Y8P3NS3 [R-3m] by r2SCAN => imaginary part of the interband dielectric function at 0.5 eV 48, imaginary part of the interband dielectric function at 0.75 eV 16, imaginary part of the interband dielectric function at 1 eV 13, imaginary part of the interband dielectric function at 1.25 eV 11, imaginary part of the interband dielectric function at 1.5 eV 7.0, imaginary part of the interband dielectric function at 2 eV 3.3
Y6PN2S3 [C2/m] by r2SCAN => imaginary part of the interband dielectric function at 0.5 eV 35, imaginary part of the interband dielectric function at 0.75 eV 22, imaginary part of the interband dielectric function at 1 eV 8.3, imaginary part of the interband dielectric function at 1.25 eV 9.3, imaginary part of the interband dielectric function at 1.5 eV 6.4, imaginary part of the interband dielectric function at 2 eV 2.5
Pt3AuO6 [Cmmm] by r2SCAN => imaginary part of the interband dielectric function at 0.5 eV 0.49, imaginary part of the interband dielectric function at 0.75 eV 1.6, imaginary part of the interband dielectric function at 1 eV 1.7, imaginary part of the interband dielectric function at 1.25 eV 3.8, imaginary part of the interband dielectric function at 1.5 eV 8.5, imaginary part of the interband dielectric function at 2 eV 14
Y6ZnGa2 [Immm] by r2SCAN => imaginary part of the interband dielectric function at 3 eV 8.5, imaginary part of the interband dielectric function at 5 eV 6.3
Y2In3Sn3 [Pmmm] by r2SCAN => imaginary part of the interband dielectric function at 3 eV 12, imaginary part of the interband dielectric function at 5 eV 6.5
NiTeSe [Cm] by r²SCAN+rVV10 => imaginary part of the interband dielectric function at 3 eV 9.5, imaginary part of the interband dielectric function at 5 eV 3.7
MgCuAu2 [P4/mmm] by r2SCAN => imaginary part of the interband dielectric function at 0.5 eV 44, imaginary part of the interband dielectric function at 0.75 eV 14, imaginary part of the interband dielectric function at 1 eV 9.3, imaginary part of the interband dielectric function at 1.25 eV 7.0, imaginary part of the interband dielectric function at 1.5 eV 6.3, imaginary part of the interband dielectric function at 2 eV 7.0
Zr5AuZn4 [P4/mmm] by r2SCAN => imaginary part of the interband dielectric function at 3 eV 13, imaginary part of the interband dielectric function at 5 eV 7.3
La3Au2Sb3 [P6_3/mmc] by r²SCAN+rVV10 => imaginary part of the interband dielectric function at 0.5 eV 5.6, imaginary part of the interband dielectric function at 0.75 eV 14, imaginary part of the interband dielectric function at 1 eV 19, imaginary part of the interband dielectric function at 1.25 eV 15, imaginary part of the interband dielectric function at 1.5 eV 17, imaginary part of the interband dielectric function at 2 eV 19
LuNiOsSi2 [I-4m2] by r2SCAN => imaginary part of the interband dielectric function at 0.5 eV 31, imaginary part of the interband dielectric function at 0.75 eV 32, imaginary part of the interband dielectric function at 1 eV 33, imaginary part of the interband dielectric function at 1.25 eV 29, imaginary part of the interband dielectric function at 1.5 eV 23, imaginary part of the interband dielectric function at 2 eV 19
Li2Sc2PdPtAl2 [P-4m2] by r2SCAN => imaginary part of the interband dielectric function at 3 eV 11, imaginary part of the interband dielectric function at 5 eV 7.4
LaRh2Zn2 [I4/mmm] by r2SCAN => imaginary part of the interband dielectric function at 0.5 eV 16, imaginary part of the interband dielectric function at 0.75 eV 22, imaginary part of the interband dielectric function at 1 eV 27, imaginary part of the interband dielectric function at 1.25 eV 31, imaginary part of the interband dielectric function at 1.5 eV 26, imaginary part of the interband dielectric function at 2 eV 22